In$_2$Ag$_3$Au$_8$ (Cmmm), neutral H interstitial defect ($\mathrm{H_{i}}$), 26-atom simulation cell by r²SCAN+D4+SOC -> density of states within about 0.4 eV of the Fermi level 0.289 states/eV per atom
MoTiS$_4$ (Cm) by DFT (LDA) -> computed band gap 0.00 eV
magnesium metavanadate (MgV$_2$O$_6$) (C2/m), O-site P ($\mathrm{P_{O}}$) (5-fold site), 1/36 substitution by hybrid DFT (HSE06) (remark: doubtful: it includes the strain energy of another functional's geometry) -> substitution energy 4.75 eV
PdCo$_6$Fe (P3m1) by DFT (PBEsol) -> lowest optical phonon at the zone centre (negative if imaginary) 37.97 cm⁻¹
NbHf$_4$C$_5$ (C2/m), neutral C-site vacancy ($\mathrm{V_{C}}$) (site 1 of 3), pure-element reservoirs, 30-atom supercell by DFT (PBEsol) (remark: doubtful: it relaxed to a cell whose proportions differ from the given one's by over 8%) -> defect formation energy 1.21 eV
FePt2Pd2Ni3 (P2/m) by r²SCAN+rVV10 -> volume 13.2 Å³/atom
Hf$_3$ScTe$_8$ (C2/m), neutral N interstitial defect ($\mathrm{N_{i}}$), pure-element reservoirs, 24-atom supercell by r²SCAN+rVV10 (remark: doubtful: it includes the strain energy of another functional's geometry) -> defect formation energy 0.33 eV
CuY$_3$(110) surface (P4/mmm), film thickness 4.9 Å by DFT (PBEsol) -> surface energy 1.01 J/m2